First-principles data

At the rVV10 level, Ta₂MnFe (P4/mmm, No. 123) shows a theoretical band gap of 0.00 eV.
According to PBEsol, the (100) surface plane of Ba₂Sr₆Ca (C2/m, No. 12) (6.2 Å thick film) has a surface energy of 0.46 J/m².